Computed values

| compound | space group | theory | result |
|---|---|---|---|
| GdLa3O | Pm-3m | PBEsol | current weighted mean free path at 300 K 3.7 nm; size of the currents spin polarisation 0.0 % |
| Al2CoMn | P4/mmm | PBEsol | current weighted mean free path at 300 K 25 nm; currents spin polarisation towards the majority 42 % |
| EuC6 | P63/mmc | PBEsol | current weighted mean free path at 300 K 4.5 nm; size of the currents spin polarisation 0.0 % |
| Fe6Ge6Zr | P6/mmm | PBEsol | current weighted mean free path at 300 K 2.1 nm; size of the currents spin polarisation 0.0 % |
| GaGd | Cmcm | PBEsol | current weighted mean free path at 300 K 2.9 nm; currents spin polarisation towards the majority 23 % |
| Co3Ni | Pm-3m | PBEsol | current weighted mean free path at 300 K 67 nm; currents spin polarisation towards the majority 92 % |
| BFe6Ge2 | P-62m | PBEsol | current weighted mean free path at 300 K 11 nm; currents spin polarisation towards the majority 91 % |
| FeNiPt4 | Cmmm | PBEsol | current weighted mean free path at 300 K 31 nm; currents spin polarisation towards the majority 71 % |
| FePt5 | Cmmm | PBEsol | current weighted mean free path at 300 K 9.7 nm; currents spin polarisation towards the majority 34 % |
| L21 GaIr2Mn | - | PBEsol | current weighted mean free path at 300 K 5.2 nm; size of the currents spin polarisation 0.0 % |
| AlCo4Fe3 | P4/mmm | PBEsol | current weighted mean free path at 300 K 33 nm; currents spin polarisation towards the majority 89 % |
| FeNi2O4 | Fd-3m | PBEsol | current weighted mean free path at 300 K 0.90 nm; currents spin polarisation towards the majority -100 % |
| Co3Fe | P4/mmm | PBEsol | current weighted mean free path at 300 K 42 nm; currents spin polarisation towards the majority 87 % |
| GeNi8 | I4/mmm | PBEsol | current weighted mean free path at 300 K 23 nm; currents spin polarisation towards the majority 59 % |
| LaCrAsO | P4/nmm | PBEsol | current weighted mean free path at 300 K 2.8 nm; size of the currents spin polarisation 0.0 % |
| CrMgPd6 | P4/mmm | PBEsol | current weighted mean free path at 300 K 5.8 nm; size of the currents spin polarisation 0.0 % |
| MgMnPt6 | P4/mmm | PBEsol | current weighted mean free path at 300 K 7.8 nm; currents spin polarisation towards the majority 7 % |
| CoFe7 | Im-3m | PBEsol | current weighted mean free path at 300 K 12 nm; currents spin polarisation towards the majority 27 % |
| Co2Pt3 | I4/mmm | PBEsol | current weighted mean free path at 300 K 32 nm; currents spin polarisation towards the majority 77 % |
| CdCeTl | P63/mmc | PBEsol | current weighted mean free path at 300 K 1.7 nm; size of the currents spin polarisation 0.0 % |
| SmCoSb2 | P4/nmm | PBEsol | current weighted mean free path at 300 K 6.8 nm; size of the currents spin polarisation 0.0 % |
| L12 MnPd3 | Pm-3m | PBEsol | current weighted mean free path at 300 K 11 nm; size of the currents spin polarisation 0.0 % |
| Al5HfMn2 | I4/mmm | PBEsol | current weighted mean free path at 300 K 9.5 nm; currents spin polarisation towards the majority 1 % |
| Al6Fe5Mn | Cmmm | PBEsol | current weighted mean free path at 300 K 5.1 nm; currents spin polarisation towards the majority 19 % |
| MnRu2Sn | Fm-3m | PBEsol | current weighted mean free path at 300 K 3.5 nm; size of the currents spin polarisation 0.0 % |
| MnPt5 | Cmmm | PBEsol | current weighted mean free path at 300 K 9.0 nm; currents spin polarisation towards the majority 33 % |
| Cu3FeS4 | I-42m | PBEsol | current weighted mean free path at 300 K 3.9 nm; currents spin polarisation towards the majority 48 % |
| orthorhombic Fe3B | Pnma | PBEsol | current weighted mean free path at 300 K 2.2 nm; currents spin polarisation towards the majority 46 % |
| Fe5Pt | Cmmm | PBEsol | current weighted mean free path at 300 K 41 nm; currents spin polarisation towards the majority 82 % |
| AuMn2 | I4/mmm | PBEsol | current weighted mean free path at 300 K 10 nm; size of the currents spin polarisation 0.0 % |
| EuMgPd | Pnma | PBEsol | current weighted mean free path at 300 K 13 nm; currents spin polarisation towards the majority -21 % |
| B6Co23 | Fm-3m | PBEsol | current weighted mean free path at 300 K 13 nm; currents spin polarisation towards the majority 79 % |